Calculated properties

## perovskite-type SrZrO3 with 2 In on the Zr sublattice and 1 vacancy on the O sublattice per 8 formula units, lowest arrangement found, stress-free, space group Pm, pseudocubic axes a ≤ b ≤ c, single domain at 0 K and fixed strain
DFT (PBEsol) results
remark: the same calculation in r2SCAN+rVV10 missed its lab check
average static permittivity ⟨εs⟩: 29.4
static εr (E ∥ a): 33.7
total (electronic + ionic) dielectric constant along b: 26.9
static permittivity parallel to the c axis: 27.5

## SrTiO3 glass, reaction Ti-O + HCl → Ti-Cl + H-O of one molecule with one Ti-O bond, at one 1.8 Å bond picked as typical, with the attacked Ti bonded to 4 O, and the leaving O to 1 Ti and 3 Sr at angles of 109°, 114° and 124° to the bond, before the molecule comes
r²SCAN+rVV10 results
remark: a learned potential made the glass
net Bader charge of the titanium atom under attack: 2.15 e
net atomic charge of the leaving O from Bader analysis: -1.32 e

## intermediate of the gas-phase protolysis Ti(CH3)2Cp2 + HI → Ti(CH3)2CpI + CpH, singlet, whose only reacting bonds are the old Ti-C and the new H-C
ωB97M-V//ωB97X-D3(BJ) results
remark: not checked against measurements
ΔH_298 with respect to the isolated reactants: 105.8 kJ mol⁻¹

## scission by HF(aq) with HCl(aq) of the Si–N bond in the SiH(OH)2-NHSiH3 cluster model of SiN_x, 3 further explicit waters, etchant at 1 mol/L, its parts already together, associative path
DLPNO-CCSD(T)/CBS//B3LYP-D4 plus ωB97M-V/SMD solvation results
remark: this method missed its lab check
G_rel of the reactant complex (RC) at 25 °C, with the infinitely separated reactants set to zero: 3.0 kJ mol⁻¹
G_rel of the Si–F bond-forming, H-transfer transition state TS1 (25 °C, zero at separated reactants): 25.0 kJ mol⁻¹
ΔGIM relative to the sum of the isolated reactants (adduct intermediate, T = 25 °C): -29.8 kJ mol⁻¹
relative free energy of TS2 at 25 °C (Si-N cleavage, separated reactants taken as zero): -27.5 kJ mol⁻¹
relative free energy of the product complex (PC) at 25 °C, with the sum of the isolated reactants set to zero: -83.5 kJ mol⁻¹

## Al2O3 on As-terminated In0.5Ga0.5As(001), Ga atom (bonded to 1 O at 1.82 Å and 3 As at 2.50 to 2.61 Å; bonded to the added O; 2.5 Å into the In0.5Ga0.5As from the interface) at an As dangling bond (backed by one As, one Ga and one In) with O in place of the As (charge -2; 1.6 Å into the In0.5Ga0.5As from the interface) in a stack
HSE06 ΔSCF results
remark: atoms' shifts narrowly missed their lab check; one small model of the interface; the alloy is an ordered stand-in; includes a wider rearrangement of the stack
Ga 2p BE shift (reference: mean line position inside defect-free In0.5Ga0.5As): -0.76 eV

## gallium nitride, Mg–Li defect pair (Mg(Ga)–Li(Ga)), charge -1, spin 1, about Cs symmetry, nucleus: Ga with 4 N at 1.92 to 1.96 Å, 1.92 Å from the atom with the most spin, mean of 2 alike
PBEsol on HSE06 geometries results
remark: the isotropic part lacks core polarization
isotropic hyperfine parameter a(⁶⁹Ga): -43.5 MHz
anisotropic part (A∥ − a_iso)/2 of the ⁶⁹Ga hyperfine interaction: -1.01 MHz

## 2H-tungsten diselenide (space group No. 194), Nb–N defect pair (Nb(W)–N(Se)), 2H polytype, at the measured lattice, charge 0, atom: W with 1 N at 1.99 Å and 5 Se at 2.53 to 2.55 Å, 2.0 Å from the defect
HSE06 ΔSCF on r²SCAN geometries results
remark: such values missed their lab check, which had only other elements
W 4f binding energy shift with respect to the pristine bulk: 0.04 eV

## hydroxylated bixbyite In2O3(111), with 3.4 bridging OH per nm², reaction O-InMe2* + O3 → O-InMe(OOOMe)* (oxidant's insertion; following O-H* + InMe3 → O-InMe2* + CH4; the grafted In is bonded to one O and one OH of the surface), 1.78 nm² cell
rev-vdW-DF2//r²SCAN+rVV10 results
remark: not checked against measurements; the surface has already gained unpaired spins
adsorption energy of the reactant before it reacts (negative values mean binding): -0.59 eV

## gas-phase dissociative electron attachment e⁻ + Ni(MeCp)(OH) → Ni(MeCp)⁻ + OH
CCSD(T)//ωB97X-D3(BJ) results
remark: not checked against measurements; a ground state's spin is unsure
thermochemical threshold Eth(0 K): 3.43 eV

## adsorbed Al(CH3)2Cl splitting into adsorbed Al(CH3)Cl and adsorbed CH3 on the Al-terminated (100) facet of RuAl, precovered with 6.5 CH3 nm⁻², 1.07 nm² cell
harmonic transition-state theory on r²SCAN+rVV10//rev-vdW-DF2 results
remark: the same calculation in rev-vdW-DF2 missed its lab check on clean surfaces' barriers; an adsorbed state may be short-lived; the saddle has no imaginary mode on a rigid slab; the layer rearranges into a higher form than its reference, and a lower one may exist; may be too fast, as any rise to the separated fragments isn't counted
log₁₀ of the forward rate constant kf (s⁻¹) at 200 °C: -2.7
log₁₀ of the forward rate constant kf (s⁻¹) at 300 °C: -0.5
log₁₀ of the forward rate constant kf (s⁻¹) at 400 °C: 1.1

## La- and Mo-codoped o-ZrO2 (Pca2₁), La at 6.25% and Mo at 3.12% of the cation sublattice, stress-free, one quasi-random Zr29La2MoO64 cell, uniform polarization reversal with oxygen crossing the cation planes, through Pbcm
DFT (PBEsol) results
remark: the same calculation in r2SCAN+rVV10 missed its lab check; real films switch at far lower fields
forward intrinsic coercive field (maximum-slope estimate from the switching path): 14.3 MV/cm
intrinsic switching field from the maximum slope of the energy path, backward: 14.4 MV/cm

## InF3(01-12), reaction In(tfac)2* + F* + Htfac(g) → In(tfac)3* + HF(g) (tfac = trifluoroacetylacetonate) at a top In atom (originally bonded to 6 F), 1.17 nm² cell
rev-vdW-DF2//r²SCAN+rVV10 results
remark: not checked against measurements; a state may be metastable; crowded by its periodic images
ΔE_uptake of the ligand: 1.03 eV

## amorphous mixed oxide of indium, gallium and zinc in the atomic proportions 5:1:6, Zn atom (bonded to 4 O; 3.79 Å from the defect) at an O vacancy (charge +2; the missing O was bonded to 1 In and 3 Zn; nearest metals Zn at 2.2 Å, In at 2.3 Å, Zn at 2.3 Å, Zn at 2.9 Å and Zn at 3.7 Å)
r2SCAN meta-GGA results
remark: not checked against measurements; a learned potential made the glass; includes a lasting rearrangement of the glass; without the cell's charged background, about 0.2 eV higher per unit of positive charge; with the core hole its sign may differ
initial-state Zn 1s core-level shift (CLS) from the mean Zn binding energy in the defect-free film: 0.22 eV
Zn 1s binding energy shift without final-state effects, relative to the same atom in the absence of the defect: 0.23 eV

## CaF2 (space group Fm-3m), interstitial He, in the lowest form on its migration path
DFT (PBEsol) results
remark: not checked against measurements
triply degenerate eigenvalue of the elastic dipole tensor (q = 0, > 0 for dilatation of the crystal): 1.3 eV

## monoclinic BiSbTe3 (space group No. 10), As dopant on a Bi site, an ordered alloy
r²SCAN+rVV10 with HSE06 band edges results
remark: this method missed its lab check
stable dopant charge state q (the only one): 0.00 e

## reaction AlH(CH3)2* → Al(CH3)2* + H* on Al-terminated γ-TiAl(110) precovered with 3.7 CH3CH(CH3)O per nm², 1.37 nm² cell
optB88-vdW//rev-vdW-DF2 results
remark: the same calculation in rev-vdW-DF2 missed its lab check on clean surfaces' barriers; an adsorbed state may be short-lived; the layer rearranges into a higher form than its reference, and a lower one may exist; the search may have missed a lower arrangement of the layer; the barrier may be far too high, as the top wasn't joined to the reactant; no saddle, as the path falls straight to the products; further bonds break past the saddle
ΔE_max of the proposed path vs. adsorbed reactant: 0.72 eV

## AlAs (space group F-43m) doped with S to 1.4×10²¹ cm⁻³ (6.25% substitution of As), periodic array of neutral dopants, at the undoped r2SCAN lattice, no spin-orbit coupling
TASK on r²SCAN geometries results
remark: not checked against measurements
ΔE of the lowest split CBM level (doped minus undoped): -0.233 eV
fraction of conduction-band-edge spectral weight in the lowest of the split levels: 32 %
change in energy on doping of the second-lowest level arising from the conduction band edge splitting: -0.092 eV
unfolding weight of the second CBM sublevel in order of increasing energy: 66 %

## interstitial Na in amorphous Ru72B28, relaxed from the largest voids, mean over sites
r2SCAN meta-GGA results
remark: a learned potential made the glass
Bader charge of Na at its equilibrium site: 0.76 e
Bader atomic volume of Na in the relaxed resting position: 6.6 Å3
Na magmom, relaxed site: 0 μB
distance from Na to its nearest neighbor at rest: 2.47 Å

## conversion of adsorbed NH3 and adsorbed oxygen into adsorbed NH2 and adsorbed OH on Rh(100)
optB88-vdW//rev-vdW-DF2 results
remark: the same calculation in rev-vdW-DF2 missed its lab check; the barrier may be too low, as DFT didn't follow the whole path
activation energy relative to the separately adsorbed reactants: 0.51 eV

## atomic O on the Si-terminated hexagonal MoSi2(10-11) surface, the most weakly bound atom of an adsorbed layer of 5.6 O atoms/nm² (4 per cell), with the others left on the surface, most stable site
rev-vdW-DF2 results
O height above the topmost atoms of the clean surface: 0.54 Å
distance from the oxygen atom to its nearest silicon neighbor: 1.72 Å
shortest distance from this oxygen atom to another oxygen atom of the layer: 2.57 Å
QTAIM charge of O: -1.51 e

## (100) surface of TiN, initially bare, where 8.4 N per nm² are each replaced by 3 F, recoil ejection of F from the surface, kick along the outward normal to the F atom, which has 1 F-Ti bond to the surface and is outermost, 0.71 nm² cell at 0 K, one trajectory after a recoil of 7.522 eV
r²SCAN molecular dynamics results
remark: the fragment may still share charge with the slab where its flight was stopped
maximum restoring force F_max on F: 3.36 eV/Å
F rise at F_max: 0.63 Å
ejection angle from the surface normal as the F clears the surface: 19 degrees
in-plane kinetic energy of F on leaving the surface: 0.23 eV
kinetic energy Ek of the slab as the fluorine atom comes free of the surface: 0.27 eV
maximum atomic displacement in the slab as the F atom clears the surface: 0.36 Å

## Mo(110), with half a layer of O in threefold hollows (2×1), Zr atom (in C9H24N3Zr; bonded to 3 N, H and C, and to 2 O of the surface) of reacted Zr(NEtMe)4 (split into C9H24N3Zr (on Mo and O) and C3H8N (on Mo)), coverage 0.55 per nm²
PBEsol ΔSCF on r²SCAN+rVV10 geometries results
remark: not checked against measurements; other products may be lower; less sure for a transition metal in a compound
core-level Zr 3d5/2 binding-energy shift (relative to Zr bonded to 4 N in gaseous Zr(NEtMe)4, after adding the adsorbate-free surface's work function): 0.59 eV

## gas-phase insertion SiH(N(CH3)2)3 + SiF2 → CH3N(CH3)Si(N(CH3)2)(SiHF2)N(CH3)CH3
ωB97M-V//ωB97X-D3(BJ) results
remark: this method missed its lab check on activation energies
activation enthalpy ΔH‡ at 298 K for the singlet pathway from isolated reactants: 81.4 kJ mol⁻¹

## tetragonal tantalum (space group No. 136), vacancy-trapped carbon, the lowest of the inequivalent Ta sites, C next to 7 Ta, host Ta displaced off the lattice sites, including the vacancy's formation, C taken from diamond
PBEsol on rescaled r²SCAN geometries results
remark: not checked against measurements
solution energy without ZPE correction: 1.95 eV

## silicon, Mn–Ga defect pair (Mn(i)–Ga(Si)), net spin 5 μB at charge +1 and 4 μB at charge 0
DD-r²SCAN results
remark: such values missed their lab check
Eem for electron capture at q = +1 (vertical, if radiative): 0.30 eV
vertical electron photoionization energy of the defect in charge state 0: 0.45 eV
vertical photoluminescence energy for hole capture at charge 0: 0.70 eV
vertical optical ionization energy, hole to the valence band, initial charge state +1: 0.85 eV

## alpha-Al2O3 (space group R-3c), S on O's site, charge +4, S relaxed off the site, like an interstitial beside a vacancy, no free-carrier scattering, 1e20 defects/cm³, averaged over directions
HSE06 (partly with r²SCAN force constants) + T-matrix and Boltzmann transport results
remark: the same calculation in r2SCAN missed its lab check on dopants that give free carriers; the defect's scattering is probably a little low
lattice thermal conductivity κL at 300 K for a boundary mean free path of 20 nm: 9.00 W/(m·K)
lattice thermal conductivity κL at 300 K for a boundary mean free path of 100 nm: 13.2 W/(m·K)
lattice thermal conductivity κL at 300 K for a boundary mean free path of 1000 nm: 18.8 W/(m·K)

## reaction Ti(Cp)* + H* → Ti* + CpH* on Si/Ti-terminated Ti5Si3(0001)
harmonic transition-state theory on optB88-vdW//rev-vdW-DF2 results
remark: the same calculation in rev-vdW-DF2 missed its lab check on barriers; the program warned about an electronic state; the path's real top is probably higher; only an estimate, as no saddle converged
base-10 logarithm of the per-site forward rate constant in s⁻¹ at 200 °C and unit coverages: -21.1
base-10 logarithm of the per-site forward rate constant in s⁻¹ at 300 °C and unit coverages: -15.4
base-10 logarithm of the per-site forward rate constant in s⁻¹ at 400 °C and unit coverages: -11.3
common logarithm of the rate constant of the back reaction in s⁻¹ per site, at 300 °C and unit coverages: 3.7

## F-terminated m-HfO2(-111) (18.3 F nm⁻²), C atom (bonded to 2 C and F; one of 2 alike) of intact adsorbed hexafluorobutadiene, coverage 0.76 per nm²
r²SCAN ΔSCF on r²SCAN+rVV10 geometries results
remark: not checked against measurements; the surface is metastable, as it has a lower form
C 1s ΔBE relative to C bonded to 2 C and F in the isolated gas-phase C4F6 molecule: -0.56 eV
initial-state part of the C 1s shift (relative to C bonded to 2 C and F in gaseous C4F6): 0.37 eV
final-state (screening) part of the C 1s shift (relative to C bonded to 2 C and F in gaseous C4F6): -0.93 eV

## layered hexagonal (held flat) AlN with Zn on 16.7% of the cation sites and Hf on 16.7% of the cation sites, clamped to the wurtzite phase's (0001) plane at 0% biaxial strain, one quasi-random Al32Zn8Hf8N48 cell
HSE06 on r²SCAN+rVV10 geometries results
remark: not checked against measurements
energy difference from the wurtzite film, E − E_film(wurtzite): 321.4 meV per formula unit

## gaseous AsHI, name: hydridoiodoarsenic
binary-encounter-Bethe (BEB) theory on G0W0 levels//ωB97X-D3(BJ) results
remark: this method missed its lab check
maximum total electron ionization cross section σ_max: 10.5 Å²

## tetragonal Al3Hf (space group No. 139), suspended (112)-oriented film, 0.47 nm in thickness,, D022 structure, 2 atomic layers, 300 K, current along [11-1]
r2SCAN meta-GGA results
remark: not checked against measurements
conductance per unit width in the ballistic limit: 2.19 G₀/nm
area-normalized ballistic conductance: 0.361 ×10¹⁵ S/m²
ballistic conductance per unit area relative to bulk: 0.744
σ/σ_bulk in the constant relaxation time approximation with τ = τ_bulk: 0.678

## aluminum nitride, Pt dopant on an Al site, charge -1, spin 1, about Cs symmetry, nucleus: Al with 4 N at 1.82 to 1.90 Å, 3.04 Å from the atom with the most spin, mean of 2 alike
DD-PBE0 on HSE06 geometries results
remark: the isotropic part lacks core polarization
isotropic ²⁷Al HFCC: 6.22 MHz
²⁷Al dipolar hyperfine coupling b (A∥ = a_iso + 2b): 0.51 MHz